Computed values

| Compound | Space group | System | Method | Remark | Result | expt. |
|---|---|---|---|---|---|---|
| LaGe | Cmcm | (100) surface, 6.8 Å film | HISS | - | mean density of states in a window of roughly ±0.2 eV centred on EF 0.724 states/eV per atom | - |
| cubic indium(III) oxide | - | platinum-for-indium substitution (PtIn) (site 1 of 2), substitution level 1/16 | LDA | - | theoretical widest DOS gap near the Fermi level EF 0.598 eV; theoretical E_gap (HOMO-LUMO) 0.000 eV | undoped In2O3 (cubic, Ia-3): band gap = 2.8 eV (direct) |
| SnTe3 | P4/nmm | (100) surface, 4.4 Å film | PBEsol+D3 | doubtful | work function φ 3.9 eV | - |
| AuAl8 | I4/mmm | - | r²SCAN | - | mean density of states in a window of roughly ±0.2 eV centred on EF 0.306 states/eV per atom | - |
| CaSn2 | - | (10-10) slab, thickness ~12 Å, Ga replacing the outermost Sn atoms | HSE06 | doubtful: this k-mesh is coarse for a metal | work function φ 3.9 eV | - |
| GaAl2As3 | Pmn21 | (100) surface, 6.0 Å film | r2SCAN+SOC | - | ionization potential 5.5 eV | - |
| Sr2LuNbO6 | P2_1/c, no. 14 | neutral missing lutetium atom (VLu), 40-atom simulation cell | PBEsol | - | total spin magnetic moment of the cell 3 Bohr magnetons; largest single-site spin moment (m_max) 0.238 Bohr magnetons | - |
| IrPt11Ag4 | Amm2, no. 38 | closely spaced impurity pair | r2SCAN+SOC | - | mean density of states in a window of roughly ±0.4 eV centred on EF 0.847 states/eV per atom | - |
| ordered Cs0.5Li0.5I(001) surface | P4/nmm, no. 129 | 10.5 Å slab | PBEsol | - | ionization potential 5.4 eV | - |
| Mg2Y3CrS8 | R-3m, no. 166 | neutral missing magnesium atom (VMg), 28-atom cell, chemical potentials of the pure elements | HSE06 | doubtful: it includes the strain energy of another functional's geometry | E_f 6.4 eV | - |
| NbCr2Se6 | - | neutral missing selenium atom (VSe) (next to 1 Cr and 2 Nb) in a sheet, 27-atom simulation cell | PBEsol | - | height difference Δz between the highest and lowest atoms 3.439 Å; average displacement of first-nearest-neighbor atoms away from the defect site 0.445 Å; largest displacement of a host atom 0.654 Å | - |
| Ba2Ag2Sn(010) surface | C2/c, no. 15 | 12.6 Å slab | r²SCAN | - | surface energy σ 0.7 J m-2 | - |
| Sc2GeS(10-10) surface | R-3m, no. 166 | 4.3 Å slab | r²SCAN | - | surface energy σ 1.2 J m-2 | - |
| FrAuSe | Cmcm, no. 63 | mercury-for-gold substitution (HgAu), 12.5% Hg doping | DD-r2SCANH | doubtful | theoretical widest DOS gap near the Fermi level EF 1.815 eV | - |
| Ti4C3Bi | R-3m, no. 166 | - | HSE12 | - | mean density of states in a window of roughly ±0.2 eV centred on EF 0.553 states/eV per atom | - |
| inverse trirutile Cr2TeO6(001) surface | - | 13.7 Å slab | HSE06 | - | largest single-site spin moment (m_max) 2.609 Bohr magnetons | - |
| YSc3CNS2 | C2/m | - | PBEsol | - | cell volume per atom 15 Å^3/atom | - |
| ordered Mg0.4Cd0.6S | R-3m, no. 166 | aluminum-for-cadmium substitution (AlCd) (site 2 of 2), substitution level 1/9 | PET-MAD-S 1.6 (machine-learned potential) | - | energy of substitution -0.9 eV | - |
| Li2TlCl3 | - | (010) film, about 8 Å thick (on the ordered crystal's own axes), with Cs for the outermost Tl | optB88-vdW | - | ionization potential 5.9 eV | - |
| tetragonal germanium phosphide(110) surface | - | 12.5 Å slab | BEEF-vdW | - | mean density of states in a window of roughly ±0.2 eV centred on EF 0.370 states/eV per atom | - |
| Cr3Si-type triniobium aluminide | - | lutetium-for-niobium substitution (LuNb), 16.7% Lu doping | r²SCAN | - | mean density of states in a window of roughly ±0.4 eV centred on EF 1.096 states/eV per atom | - |
| Hf5TiN5(100) surface | C2/m, no. 12 | 9.4 Å slab | PBEsol | - | mean density of states in a window of roughly ±0.2 eV centred on EF 0.526 states/eV per atom | - |
| Sc2SeS | P63/mmc | neutral Se vacancy, 32-atom cell | HSE03 | doubtful: the average over energy may be far from the value at the Fermi level itself, and can even change the other way | mean density of states in a window of roughly ±0.4 eV centred on EF 0.367 states/eV per atom | - |
| 6R-TaSe2 | R3m | - | r²SCAN | - | mean density of states in a window of roughly ±0.4 eV centred on EF 0.531 states/eV per atom | - |